NaBiSe2 (No. 74); PBE+D3; energy relative to the R-3m order: 63.08 meV/atom
CoNiSi4 (No. 227); GFN1-xTB (tight binding); energy relative to the R-3m order: 0.038 meV/atom
Ag2ClBr (No. 74); GFN1-xTB (tight binding); energy relative to the R-3m order: 5.022 meV/atom
Zr2CN (No. 74); PET-MAD-S 1.6 (machine-learned potential); energy relative to the R-3m order: 8.695 meV/atom
potassium bismuth sulfide (No. 74); MACE-MPA-0+D3(BJ) (machine-learned potential); energy relative to the R-3m order: 117.1 meV/atom
ScGaN2 (Fd-3m); PBE (remark: doubtful: it includes the strain energy of another functional's geometry); energy relative to the R-3m order: 5.418 meV/atom
PdPt (No. 74); MACE-MPA-0 (machine-learned potential); energy relative to the R-3m order: 4.824 meV/atom
SnGeTe2 (Fd-3m); PBE (remark: doubtful: it includes the strain energy of another functional's geometry); energy relative to the R-3m order: -0.069 meV/atom
SrSnSe2 (Fd-3m); PBEsol (remark: doubtful: it includes the strain energy of another functional's geometry); energy relative to the R-3m order: -0.032 meV/atom
Pb2SeTe (C2/m), P2/m order with 50% unlike pairs; PBEsol; energy relative to the R-3m order: 0.000 meV/atom
HfNbC2 (No. 74); BLYP (remark: doubtful: it includes the strain energy of another functional's geometry); energy relative to the R-3m order: 6.408 meV/atom
B2 cobalt aluminide; PBE; energy relative to the R-3m order: -348.4 meV/atom
B2 CoFe (Pm-3m); PBEsol (remark: doubtful: it includes the strain energy of another functional's geometry); energy relative to the R-3m order: -104.2 meV/atom
CaMgS2 (No. 123); PET-MAD-S 1.6 (machine-learned potential); energy relative to the R-3m order: 54.00 meV/atom
lithium indium telluride (No. 123); MACE-MPA-0 (machine-learned potential); energy relative to the R-3m order: 50.56 meV/atom
PdAu (No. 74); EAM (force field); energy relative to the R-3m order: -5.213 meV/atom